Computed values

Compound  Symmetry  Method  Mean Bader basin volume (Ir) [Å³]  Mean Bader basin volume (Pt) [Å³]  Mean Bader basin volume (Ge) [Å³]  Mean Bader basin volume (S) [Å³]
PtIrGe6S2  P-1  r2SCAN  22.2  22.6  17.1  22.7